Computed values

Q: What does r²SCAN give for monoclinic SrPd$_2$Pb$_2$ (space group No. 12)?
A: The ΔE$_f$ is -0.56 eV/atom.

Q: What does r²SCAN give for triclinic MnNbO$_4$ (space group No. 2)?
A: The ΔE$_f$ is -2.56 eV/atom.